In-Zn-O in the amorphous phase (In:Zn at. ratio 1:3), O atom (bonded to 4 Zn; 3.13 Å from the defect) at interstitial H (charge -1; as H on metal; nearest metals Zn at 1.7 Å, Zn at 1.8 Å, In at 2.7 Å, Zn at 2.7 Å and Zn at 2.9 Å); r2SCAN (remark: such values missed their lab check; a learned potential made the glass; usually not the lowest form at this charge); quadrupole coupling C_Q of ¹⁷O: 2.30 MHz; field-gradient asymmetry η: 0.45
amorphous 1:4:1 indium-gallium-zinc oxide, O atom (bonded to 2 Ga and 1 Zn at 1.82 to 1.90 Å), defect-free, quenched sample 2; r2SCAN (remark: such values missed their lab check; a learned potential made the glass); quadrupole coupling C_Q of ¹⁷O: 5.07 MHz; field-gradient asymmetry η: 0.71
(CH3)3CNH2(ads) → (CH3)3CNH(ads) + H(ads) on Si-terminated Mo3Si(110); optB88-vdW//rev-vdW-DF2 (remark: not checked against measurements); reaction energy (each species adsorbed separately): 0.15 eV
amorphous 1:1:2 indium-gallium-zinc oxide, O atom (bonded to 1 In, 1 Ga and 1 Zn; 2.97 Å from the defect) at an O vacancy holding one H (charge +1; as H on metal; the missing O was bonded to 1 In, 1 Ga and 2 Zn; nearest metals Zn at 1.9 Å, Zn at 1.9 Å, In at 2.3 Å, Ga at 2.9 Å and Ga at 3.6 Å); r2SCAN (remark: such values missed their lab check; a learned potential made the glass); quadrupole coupling C_Q of ¹⁷O: 4.14 MHz; field-gradient asymmetry η: 0.24
protonolysis channel of the gas-phase MoCl4 + (CH3)3CNH2 reaction leading to Mo((CH3)3CNH)Cl3 + HCl; transition-state theory with Eckart tunneling on PBE0-D3(BJ)//ωB97X-D3(BJ) (remark: the same calculation in ωB97M-V missed its lab check on rates); log10 of the rate constant in cm³ molecule⁻¹ s⁻¹ (100 °C, high-pressure limit): -18.5; log10 of the rate constant in cm³ molecule⁻¹ s⁻¹ (200 °C, high-pressure limit): -17.7; log10 of the rate constant in cm³ molecule⁻¹ s⁻¹ (300 °C, high-pressure limit): -17.1; log10 of the rate constant in cm³ molecule⁻¹ s⁻¹ (400 °C, high-pressure limit): -16.7
O3 adsorbed on Rh(111) with an Cl precoverage of 4.0 nm⁻², 1.01 nm² cell; RPBE//rev-vdW-DF2 (remark: the same calculation in rev-vdW-DF2 missed its lab check on clean surfaces; an adsorbed state may be short-lived; it may split as it lands); adsorption energy (negative if bound): -1.45 eV
Cl-for-Ni substitution at the (111) twin interface in MnP-type NiSi, one solute atom per 1.14 nm²; PBEsol (remark: not checked against measurements; the cut leaves faces that lie above the crystal's plain ones); Rice-Wang change in the work of separation per solute atom (negative if embrittling) (solute at its most stable site on either fracture surface): -5.00 eV
the 180° domain wall on (10-10) in wurtzite Ga0.917B0.083N, the zigzag inversion boundary IDB*, one random arrangement of 216 sites; LDA on r2SCAN+rVV10 geometries (remark: not checked against measurements); wall energy: 352 mJ/m²; mean barrier for the wall to move one step, held flat: 562 mJ/m²
polar orthorhombic HfO2 with Ti substituting for 6.25% of the cations, (001) film at +1% biaxial strain, one quasi-random Hf30Ti2O64 cell; r2SCAN+rVV10; volume per cation site: 33.31 Å³; mean polar displacement of the anions from their fluorite sites: 0.269 Å; mean in-plane stress (positive if tensile): 4.3 GPa
O_i in a-InGaZnO4, at a site where it rests at charge 0 as a peroxide ion, with O bonded to In at 2.12 Å, In at 2.16 Å, and O bonded to In at 2.11 Å; HISS (remark: a learned potential made the glass; not checked against measurements, and a related check on crystals missed; a single hole may be bound too weakly; one site in one model); transition level below conduction band (0/-1): 1.19 eV; transition level below conduction band (-1/-2): 1.89 eV; transition level above valence band (0/-1): 2.27 eV; transition level above valence band (-1/-2): 1.56 eV
tungsten (Im-3m); TASK (remark: not checked against measurements); product ρλ of resistivity and mean free path (constant mean free path): 9.14 ×10⁻¹⁶ Ω m²
silicon-I, substitutional aluminum dopant paired with an oxygen interstitial, charge +1, C2v symmetry; r2SCAN; bond length O-Al (at the defect, 64-site cell, one k-point): 1.792 Å; net spin moment: 0 μB
4H-silicon carbide, arsenic on the silicon site paired with a nitrogen interstitial, 4H polytype, charge +1, spin 1/2, on the quasi-cubic site of Si, about C1 symmetry, nucleus: C with 1 N at 1.35 Å, 1 Si at 1.80 Å and 1 As at 1.84 Å, with the most spin; r2SCAN on HSE06 geometries (remark: in a test radical the isotropic part was over 25% off the all-electron value); isotropic ¹³C hyperfine coupling a: 128 MHz; axial ¹³C hyperfine coupling b (A∥ = a + 2b): 68.9 MHz
amorphous 2:1:2 indium-gallium-zinc oxide, O atom (of a hydroxyl; neighbours Zn at 2.03 Å (which has 5 O), Zn at 2.10 Å (4 O), In at 2.23 Å (5 O); H at 0.976 Å; 0.98 Å from the defect) at interstitial H (charge +1; as a hydroxyl; nearest metals Zn at 2.5 Å, Zn at 2.6 Å, In at 2.8 Å, Zn at 2.9 Å and Zn at 3.0 Å); LAK ΔSCF on r2SCAN geometries (remark: a learned potential made the glass; without the cell's charged background, about 0.2 eV higher per unit of positive charge); core-level O 1s binding-energy shift (relative to its element's mean in the defect-free film): 2.59 eV
the first transition state in the aqueous cleavage of the In-N bond of In(OH)2(H2O)-NHIn(OH)2(H2O) (a cluster model of InN) by F⁻, 3 further explicit waters, etchant at 1 mol/L, a path on which the metal first binds the new group; at this point: In-F forms; B3LYP-D4/C-PCM; In-N distance (bond to the leaving group): 2.150 Å; magnitude of the imaginary frequency: 82 cm-1; In-F distance (forming bond): 3.011 Å; angle between the forming bond and the bond to the leaving group: 79 degrees
oxygen vacancy (V_O) close to the interface between amorphous Al2O3 and amorphous InGa3Zn2O8, 0.4 Å into the amorphous Al2O3 from interface 2, at a site bonded to 2 Al + 1 Ga + 1 In, Fermi level at the VBM of amorphous InGa3Zn2O8, against O2 molecules; HISS (remark: one site in one model; not checked against measurements); formation energy (charge +1): 2.43 eV
Ru(dmbd)(CO) adsorbed on Ru/Si-terminated CsCl-type RuSi(110), dmbd: 2,3-dimethylbutadiene; r2SCAN+rVV10//rev-vdW-DF2 (remark: the same calculation in rev-vdW-DF2 missed its lab check); formation energy (against Ru(s), CH4(g), H2O(g) and H2(g)): 6.55 eV
amorphous Al2O3 with 7.2 OH per nm², reaction [C2H5O]* + Mo(NtBu)2(NMe2)2 → NMe2* + [C2H5O]Mo(NtBu)2(NMe2) (Mo(NtBu)2(NMe2)2 = bis(tert-butylimido)bis(dimethylamido)molybdenum) at a full inhibitor layer of ethanol (bound by EtOH + OH* → C2H5O* + H2O; 5.4 per nm²), less one molecule per cell,, 1.11 nm² cell; optB88-vdW//r2SCAN+rVV10 (remark: not checked against measurements; in the adsorbed product the ligand only bridges to the surface; one patch of a glass that a learned potential made; the slab has a lower form); reaction energy (from the separated reactants to the adsorbed products): 0.01 eV
F loss from LaFCl2⁺ to give LaCl2⁺ in the gas phase; ωB97M-V//ωB97X-D3(BJ) (remark: not checked against measurements); dissociation energy at 0 K: 2.76 eV
gas-phase DEA channel Hf(SH)3 + e⁻ → Hf(SH)2⁻ + SH; r2SCAN-D4//ωB97X-D3(BJ) (remark: not checked against measurements); thermochemical threshold energy at 0 K: 2.91 eV
amorphous Ga2O3, O atom (neighbours Ga at 1.81 Å (which has 4 O), Ga at 1.81 Å (4 O); 2.89 Å from the defect) at an O vacancy (charge 0; the missing O was bonded to 3 Ga; nearest metals Ga at 1.4 Å, Ga at 1.5 Å, Ga at 2.3 Å, Ga at 3.2 Å and Ga at 3.6 Å); LAK ΔSCF on r2SCAN geometries (remark: not checked against measurements; a learned potential made the glass); core-level O 1s binding-energy shift (relative to its element's mean in the defect-free film): -0.76 eV
pristine Ru(0001), reaction Ru(PhEt)(Et-chd) → Ru(PhEt)* + Et-chd* (Ru(PhEt)(Et-chd) = (1-ethyl-1,4-cyclohexadiene)(ethylbenzene)ruthenium) at a full inhibitor layer of acetylacetone (enol) (bound by Hacac → C5H7O2* + ½ H2; 2.5 per nm²), 1.57 nm² cell; r2SCAN+rVV10 (remark: not checked against measurements; from a constrained structure, not a true saddle; the inhibitors move aside, over an unknown barrier); transition-state energy (relative to the separated reactants): 3.11 eV; activation barrier (from the adsorbed state): 4.15 eV; shift of the transition-state energy by the inhibitor (inhibited less uninhibited surface, each at its best site): 5.22 eV
monoclinic HfO2(001) on amorphous SiO2, Hf atom (bonded to 6 O at 2.10 to 2.52 Å and 1 Hf at 3.81 Å; 1.9 Å from the defect's centre; 1.4 Å into the monoclinic HfO2 from the interface) at an O vacancy (charge -1; spin moment 1 μB; 1.5 Å into the monoclinic HfO2 from the interface) in a stack; PBEsol ΔSCF on HSE06 geometries (remark: atoms' shifts narrowly missed their lab check; one small model of the interface; the frozen core made Hf's shifts 21% too large in test molecules); initial-state part of the Hf 4f shift (relative to the same atom without the defect): -0.87 eV; final-state (screening) part of the Hf 4f shift (relative to the same atom without the defect): -0.81 eV
Ge(001)-2×1, otherwise covered with H, at −3.0% in-plane strain, reaction Cl* + H* → HCl(g) (recombinative desorption) with one atom from each of two neighbouring top atoms that aren't dimerised (GeH-Cl and GeH-H), 2.41 nm² cell; transition-state theory on HSE06-D3(BJ)//r2SCAN+rVV10 with a ωB97M-V cluster correction (remark: r2SCAN+rVV10 missed its lab check on barriers; a lower path may exist); log10 of the rate constant of crossing the barrier in s⁻¹ (300 °C): -5.7; log10 of the rate constant of crossing the barrier in s⁻¹ (400 °C): -2.9; log10 of the rate constant of crossing the barrier in s⁻¹ (500 °C): -0.8